otherwise H-passivated (110) surface of Si, gain peak (mostly the Si-H stretch of SiH2 bonded to two Si) in the infrared difference spectrum (after less before, reacting groups only, field normal to the surface, 20 cm-1 line width) of the step Si2H6(g) → Si2H5* + H* (at two bonded surface atoms (bare Si and bare Si)), A_cell = 1.3 nm² by r2SCAN+rVV10 (remark: not checked against measurements; this method's intensities are noisy on Si and Ge, and weak ones by twofold or more; the product may have lower forms) → increase in infrared intensity per cell (equivalent single line of the same height) 8.7 km/mol
bare α-quartz SiO2(0001), closed by siloxane bridges, gain peak (mostly the rock of CH3 bonded to N; the 3rd highest in wavenumber of 3 such) in the infrared difference spectrum (after less before, reacting groups only, field normal to the surface, 20 cm-1 line width) of the step Hf(NEtMe)4 → Hf(NEtMe)3* + NEtMe*, A_cell = 1.4 nm² by r2SCAN+rVV10 (remark: not checked against measurements; the product may have lower forms) → increase in infrared intensity per cell (equivalent single line of the same height) 3.4 km/mol